DFT results

HSE06 hybrid DFT gives Ga substituting for Mg in As4In2MgSn [I-42m] (1 of 4 replaced) a calculated largest energy gap near the Fermi level of 0.493 eV and a calculated E_LUMO − E_HOMO of 0.000 eV.
r2SCAN meta-GGA gives a (10-10)-oriented surface of MgSr5 [P-62m] (thickness t = 12.1 Å) a mean nearest-neighbour distance of 3.856 Å, a height difference between the highest and lowest nuclei in the film of 10.82 Å and a shortest nearest-neighbor distance of 3.709 Å.
GGA-PBEsol predicts that Zr substituting for Nb (site 3 of 3) in CaNb3O8 [P1] (1 of 9 replaced) (remark: doubtful: it relaxed to a cell whose proportions differ from the given one's by over 8%) has an electronic density of states near the Fermi level (within about 0.4 eV) of 0.219 states/eV per atom.
r²SCAN+SOC predicts that B2Nb4SSn [P-6m2] has an electronic density of states near the Fermi level (within about 0.2 eV) of 0.375 states/eV per atom.
GGA-PBEsol gives InAlS2 [Ima2] a volume per atom of 23.0 A^3/atom.
HSE06 hybrid DFT gives As3Ga6NPSb [Pm] a calculated bandgap energy of 0.00 eV.
r2SCAN meta-GGA predicts that TaVPt14 [P4/mmm] has a unit-cell parameter a of 5.542 Å and a cell parameter along the c axis of 7.932 Å.
r²SCAN+D3(BJ)-ATM predicts that V substituting for Ta (13-fold site) in a sheet of Ta2S (12.5% V) (remark: doubtful: the moment doesn't fit the electron count, so bands are partly filled on this k-mesh) has a net magnetic moment of the simulation cell (spin only) of 1.52 Bohr magnetons and a largest local spin magnetic moment μ_spin of 1.439 Bohr magnetons.
r2SCAN meta-GGA predicts that a (0001)-oriented surface of Mo4V [R-3m] (thickness t = 17.9 Å) has an E_surf of 3.33 J/m².
r²SCAN+SOC predicts that Ta substituting for Sc in ScGaAl [P-6m2] (1 in 12) (remark: doubtful) has a ΔE_sub of 1.77 eV.
r2SCAN meta-GGA gives CdRbSe2Tl [C2/m] a directional harmonic mean hole mass ⟨1/m_h*⟩⁻¹ of 1.042 m_e.
HSE06 hybrid DFT predicts that the neutral N vacancy (site 1 of 5) in C3N5Ta3W5 [Pm] (32-atom supercell, referenced to the pure elements) (remark: doubtful: it includes the strain energy of another functional's geometry) has an energy of formation of 1.24 eV.